First-principles data

Task: estimate the r2SCAN meta-GGA result for Br substituting for O (site 1 of 3) in Sr2Cu3O5 (space group Cmmm) (10% Br).
Answer: N(E) within ~0.4 eV of E_F 0.175 states/eV per atom

Q: What does HSE06 hybrid DFT give for the V_S⁰ defect (next to 2 Fe, 1 Rh and 1 S) in FeRhS₄ (space group No. 14) (24 atoms per supercell)?
A: The N(E) within ~0.4 eV of E_F is 0.296 states/eV per atom.

Q: What does BEEF-vdW give for Zn substituting for Si in Fe3Al2Si (space group P-3m1) (1 in 9)?
A: The N(E) within ~0.4 eV of E_F is 0.792 states/eV per atom, the spin polarization near the Fermi level is -38.47 %, the net spin magnetisation per cell is 11.67 μB and the largest single-site spin moment (m_max) is 1.308 μB.

Q: What does BEEF-vdW give for the Sb_Sn defect (site 4 of 4) in Pd₃Au₄AgSn₈ (space group No. 164) (substitution level 1/24)?
A: The N(E) within ~0.4 eV of E_F is 0.363 states/eV per atom.

Q: What does HSEsol give for Ti3IrRhIn3 (space group P3)?
A: The N(E) within ~0.4 eV of E_F is 0.304 states/eV per atom.

Task: estimate the r2SCAN meta-GGA result for Cs₂OsCl₄Br₂ (space group No. 139).
Answer: N(E) within ~0.4 eV of E_F 0.362 states/eV per atom, spin polarization near the Fermi level -99.39 % and largest single-site spin moment (m_max) 1.539 μB

Task: estimate the r²SCAN+SOC result for the Pd_Pt⁰ defect in Mg₂PtPd (space group No. 65) (32 atoms per supercell).
Answer: N(E) within ~0.4 eV of E_F 0.238 states/eV per atom

Q: What does DFT (PBEsol) give for TiWRu₃Ni₃ (space group No. 115)?
A: The N(E) within ~0.4 eV of E_F is 0.844 states/eV per atom.

Task: estimate the r2SCAN meta-GGA result for Fe₆ZnInN₂ (space group No. 225).
Answer: N(E) within ~0.4 eV of E_F 0.651 states/eV per atom, spin polarization near the Fermi level -69.17 % and largest single-site spin moment (m_max) 2.318 μB

Task: estimate the HSE06 hybrid DFT result for Nb2AlC MAX phase (space group P63/mmc).
Answer: N(E) within ~0.4 eV of E_F 0.300 states/eV per atom

Q: What does DFT (PBEsol) give for AuCu₂ (space group No. 141)?
A: The N(E) within ~0.4 eV of E_F is 0.285 states/eV per atom.

Task: estimate the HISS result for the Te_I defect in ZrIBr₂ (space group No. 40) (substitution level 1/8) (remark: doubtful: the cells may differ in a second way, such as a distortion that only some of them made, so their differences needn't come from the stated change).
Answer: N(E) within ~0.4 eV of E_F 0.076 states/eV per atom